{"compound": "Ag₂BaGeS₄", "space_group": "I4̄2m", "system": "+3% biaxial strain in the (001) plane", "method": "PBEsol", "energy relative to the unstrained cell [meV/atom]": 11.86, "mean in-plane stress, positive in tension [GPa]": 2.844}
{"compound": "NbP", "space_group": "I41md", "system": "-1.5% uniaxial strain along [001]", "method": "PBE", "energy relative to the unstrained cell [meV/atom]": 1.995, "uniaxial stress, positive in tension [GPa]": -2.442}
{"compound": "Co₉MoTa₂", "space_group": "R3m", "system": "+1.6% biaxial strain in the (0001) plane, other dimensions held", "method": "MACE-MPA-0 (machine-learned potential)", "energy relative to the unstrained cell [meV/atom]": 10.34, "mean in-plane stress, positive in tension [GPa]": 8.328}
{"compound": "NiPdPtFe", "space_group": "Pmmm", "system": "+1.5% biaxial strain in the (010) plane", "method": "EAM (force field)", "energy relative to the unstrained cell [meV/atom]": 2.940, "mean in-plane stress, positive in tension [GPa]": 2.358}
{"compound": "HgCdSSe", "space_group": "R3m", "system": "+1.6% uniaxial strain along [0001]", "method": "LDA", "energy relative to the unstrained cell [meV/atom]": 1.386, "uniaxial stress, positive in tension [GPa]": 1.075}
{"compound": "ThB6", "space_group": "Pm-3m", "system": "-0.8% biaxial strain in the (001) plane", "method": "MACE-MPA-0 (machine-learned potential)", "energy relative to the unstrained cell [meV/atom]": 1.945, "mean in-plane stress, positive in tension [GPa]": -4.027}
{"compound": "NbErO₄", "space_group": "I4̄m2", "system": "+1% biaxial strain in the (001) plane", "method": "SevenNet-l3i5 (machine-learned potential)", "energy relative to the unstrained cell [meV/atom]": 2.249, "mean in-plane stress, positive in tension [GPa]": 2.410}
{"compound": "RuNbLaKO₆", "space_group": "F4̄3m", "system": "-3% uniaxial strain along [111]", "method": "SevenNet-l3i5 (machine-learned potential)", "energy relative to the unstrained cell [meV/atom]": 3.263, "uniaxial stress, positive in tension [GPa]": -4.588}
{"compound": "AgAuCuSn", "space_group": "P3m1", "system": "-3% biaxial strain in the (0001) plane, other dimensions held", "method": "r2SCAN", "remark": "doubtful", "energy relative to the unstrained cell [meV/atom]": 24.25}
{"compound": "B2 AuLu", "system": "+1% biaxial strain in the (001) plane", "method": "r2SCAN", "remark": "doubtful", "energy relative to the unstrained cell [meV/atom]": 0.174}
{"compound": "InAlSc₂Y₂N₆", "space_group": "P2/m", "system": "-1.5% biaxial strain in the (001) plane", "method": "r2SCAN", "energy relative to the unstrained cell [meV/atom]": 8.269, "mean in-plane stress, positive in tension [GPa]": -7.045}
{"compound": "Zr₂SrBaO₆", "space_group": "Amm2", "system": "+1.5% biaxial strain in the (010) plane", "method": "PBE", "remark": "doubtful", "energy relative to the unstrained cell [meV/atom]": 5.227}
{"compound": "Ni₂Ge", "space_group": "Pnma", "system": "+1% biaxial strain in the (100) plane, other dimensions held", "method": "PET-MAD-S 1.6 (machine-learned potential)", "energy relative to the unstrained cell [meV/atom]": 2.889, "mean in-plane stress, positive in tension [GPa]": 3.907}
{"compound": "GaSb", "system": "+1% biaxial strain in the (001) plane", "method": "PBEsol", "energy relative to the unstrained cell [meV/atom]": 1.199, "mean in-plane stress, positive in tension [GPa]": 0.769}
{"compound": "Zn₃MgO₄", "space_group": "P3m1", "system": "-1% biaxial strain in the (11-20) plane", "method": "rigid-ion Morse (force field)", "energy relative to the unstrained cell [meV/atom]": 1.002, "mean in-plane stress, positive in tension [GPa]": -1.317}
{"compound": "WO3", "space_group": "Pm-3m", "system": "+3% uniaxial strain along [111]", "method": "PET-MAD-S 1.6 (machine-learned potential)", "energy relative to the unstrained cell [meV/atom]": 6.657, "uniaxial stress, positive in tension [GPa]": 5.407}